First-principles data

formula; symmetry; system; functional; remark; isotropic ²⁹Si hyperfine coupling a [MHz]; axial ²⁹Si hyperfine coupling b (A∥ = a + 2b) [MHz]
diamond cubic Si; Fd-3m; fluorine at an interstitial site adjacent to carbon at a substitutional site, charge 0, spin 1/2, about Cs symmetry, nucleus: Si with 4 Si at 2.33 to 2.39 Å, 2.39 Å from the atom with the most spin, mean of 2 alike; r2SCAN on HSE06 geometries; "this charge is never the stable one; probably depends on the cell's size; the isotropic part lacks core polarization"; -51.3; -2.64